DFT results

## unsupported (101) nanosheet comprising 6 cationic layers of t-HfO2 (P42/nmc), (hkl) referred to 3.6 × 3.6 × 5.2 Å, 2 H2O taken up on each face, 2 Al-for-Hf substitution and 1 O vacancy per 45 Å² cell, dopants in the middle layers
PBEsol on r2SCAN+rVV10 geometries results
remark: not checked against measurements
E_sol(Al) w.r.t. α-Al₂O₃ and monoclinic HfO2: 0.557 eV per Al